Computed values

Within r²SCAN+rVV10, In15CrSe16S8 (Cm) (remark: the magnetic order is undecided) is found to have a magnetic moment of 0.07 μB per atom. The (100) facet of spinel Ti2LiO4 (Fd-3m) was studied in RPBE, where its adsorption energy of O by RPBE equals -1.11 eV, its adsorption energy of Cl by RPBE equals -1.70 eV and its adsorption energy of O less that of Cl by RPBE equals 0.59 eV. ZrCaN2 (R-3m) was studied in HSE06, where its complexity factor of the electrons in HSE06 equals 4.4, its electron mass in HSE06, in the lightest direction equals 0.32 mₑ, its electron mass in HSE06, in the heaviest direction equals 0.33 mₑ, its assured complexity factor of the electrons in HSE06 equals 4.4, its assured density-of-states mass of the electrons in HSE06 equals 0.85 mₑ and its least vertical distance from the electrons' band to the next, near its edge, in HSE06, up to 5 eV equals 4.53 eV. The (013) facet of PtZrSi (Pnma) was studied in PBEsol, where its work function equals 4.27 eV.